r²SCAN predicts that melt-quenched TiN thin film on CsCl-type RhAl(110) (layer of 44 atoms per nm², mean of 2 samples, 100 Å² surface cell) (remark: not checked against measurements; a learned potential made the layer; so thin a layer can crystallize, which makes the result depend on the cell; a wider cell would probably scatter more) has a fraction of reflected electrons with conserved in-plane wavevector of 0.68 and an electron band-switching probability on reflection of 0.21.

r²SCAN gives Al-terminated θ-CuAl2(100) under a thin melt-quenched TiN layer (layer of 43 atoms per nm², mean of 2 samples, cut with its top layer 1.09 Å above the next (Al) layer, 115 Å² surface cell) (remark: not checked against measurements; a learned potential made the layer; the bare face reconstructs in this cell; so thin a layer can crystallize, which makes the result depend on the cell) a fraction of reflected electrons with conserved in-plane wavevector of 0.39 and an electron band-switching probability on reflection of 0.49.

r²SCAN predicts that N-covered bcc Mo(100) (8.2 N/nm², random deposition followed by annealing) (mean of 2 samples, 159 Å² surface cell) (remark: not checked against measurements; the bare face reconstructs in this cell) has a fraction of reflected electrons with conserved in-plane wavevector of 0.53 and an electron band-switching probability on reflection of 0.35.

r²SCAN predicts that fcc-Ir(111) with post-deposition-annealed O, 3.9 atoms/nm² placed at random (mean of 2 samples, 102 Å² surface cell) (remark: not checked against measurements) has a fraction of reflected electrons with conserved in-plane wavevector of 0.29 and an electron band-switching probability on reflection of 0.52.